Calculated properties

YAg in Cmcm
functional: LDA (VWN)
density of electronic states g(E) within roughly 0.2 eV on either side of the Fermi level: 0.923 states/eV per atom
mean carrier speed at the Fermi energy: 3.112 10⁵ m/s

Ag1 Cu1 Ir4 in Amm2, no. 38, +2.4% uniaxial strain along [010], other dimensions held
functional: vdW-DF2
density of electronic states g(E) within roughly 0.2 eV on either side of the Fermi level: 1.269 states/eV per atom

ZrRuSb in P31m
functional: DFT (r2SCAN)
density of electronic states g(E) within roughly 0.2 eV on either side of the Fermi level: 0.435 states/eV per atom

Cu7 Pt3 in Cm, no. 8
functional: DFT (r2SCAN)
density of electronic states g(E) within roughly 0.2 eV on either side of the Fermi level: 0.401 states/eV per atom

Cu3 Ni3 V2 in Pmmm, no. 47
functional: GAM
density of electronic states g(E) within roughly 0.2 eV on either side of the Fermi level: 1.268 states/eV per atom
spin polarization around the Fermi energy: 89.03 %
largest atomic spin magnetic moment: 1.765 Bohr magnetons

Ba1 Ir1 O6 Rh1 in P312, no. 149
functional: optPBE-vdW
remark: doubtful: the average over energy may be far from the value at the Fermi level itself, and can even change the other way
density of electronic states g(E) within roughly 0.2 eV on either side of the Fermi level: 0.704 states/eV per atom

Ta2W3Mo2 in R-3m, -1% biaxial strain in the (0001) plane
functional: DFT (r2SCAN)
density of electronic states g(E) within roughly 0.2 eV on either side of the Fermi level: 0.374 states/eV per atom
elastic strain energy: 3.794 meV atom⁻¹
mean in-plane stress σ∥ (positive = tensile): -3.781 GPa

MnAsSiO in Pmma
functional: hybrid DFT (HSE06)
remark: not the ground state
density of electronic states g(E) within roughly 0.2 eV on either side of the Fermi level: 0.187 states/eV per atom
spin polarization around the Fermi energy: -11.08 %
largest atomic spin magnetic moment: 4.215 Bohr magnetons